DFT results

When the initial uptake of (1,3-cyclohexadiene)(p-cymene)ruthenium with no inhibitor on bare Pt(111) vs. a-SiO2 (4.1 OH/nm²) (precursor at 10 Pa) is calculated with transition-state theory on optB88-vdW//r²SCAN+rVV10 (no better than guessing on published processes) (remark: r2SCAN+rVV10 missed its lab check on sticking probabilities; first steps on ideal surfaces, not a film's selectivity; one patch of a glass that a learned potential made; the limits are for a further step that takes 1 s or no time; the slab has a lower form; this approach missed its lab check on selectivity; uptake on Pt(111) may be too high; uptake on SiO2 may be too low), the log10 uptake-rate ratio, Pt(111) over SiO2, at 150 °C (lower bound) is 0.0, the log10 uptake-rate ratio, Pt(111) over SiO2, at 250 °C (lower bound) is 0.0, the log10 uptake-rate ratio, Pt(111) over SiO2, at 350 °C (lower bound) is 0.4, the maximum log10 ratio of uptake rates, Pt(111) over SiO2, at 150 °C (upper bound) is 4.1, the maximum log10 ratio of uptake rates, Pt(111) over SiO2, at 250 °C (upper bound) is 7.2 and the maximum log10 ratio of uptake rates, Pt(111) over SiO2, at 350 °C (upper bound) is 8.7.